Calculated properties

Crystal & System & Theory & Remark & Result \\
\hline
additional C atom in a-Ta$_4$N & one cell, highest saddle on the easiest endless route, nearby Ta at 2.01, 2.02, 2.11, 2.20 Å, excluding ZPE & RPBE on rescaled r2SCAN geometries & not checked against measurements; a cell of the glass isn't fully settled; the settled glass's own saddles weren't calculated, which makes the barrier unsure; for H in metallic glasses such barriers are mostly above the measured ones; a learned potential made the glass & permeation activation energy E$_{perm}$ per atom, with bulk diamond as carbon reference 0.72 eV \\
an extra H atom in amorphous Ru37Ta37N26 & in one cell, at the highest saddle of the easiest endless path, with nearby atoms Ru 1.68, Ru 1.71, Ta 1.92 Å away, without zero-point energy & RPBE on rescaled r2SCAN geometries & not checked against measurements; for H in metallic glasses such barriers are mostly above the measured ones; a learned potential made the glass & activation energy for permeation per atom relative to H$_2$ gas 0.56 eV; diffusion activation energy E$_D$ 0.81 eV \\
additional N atom in a-Al$_{60}$Ti$_{40}$ & in one cell, at the highest saddle of the easiest endless path, with nearby atoms Al 1.90, Al 1.95, Ti 1.95, Ti 2.18 Å away, without zero-point energy & PBEsol on rescaled r2SCAN geometries & not checked against measurements; for H in metallic glasses such barriers are mostly above the measured ones; a learned potential made the glass & activation energy for permeation per atom relative to N$_2$ gas -1.06 eV; diffusion activation energy E$_D$ 2.03 eV \\
an extra S atom in amorphous WSi2 & in one cell, at the highest saddle of the easiest endless path, with nearby atoms Si 2.11, Si 2.13, W 2.31 Å away, without zero-point energy & PBEsol on rescaled r2SCAN geometries & not checked against measurements; for H in metallic glasses such barriers are mostly above the measured ones; a learned potential made the glass & E$_a$ per atom for permeation from triplet S$_2$(g) 2.07 eV \\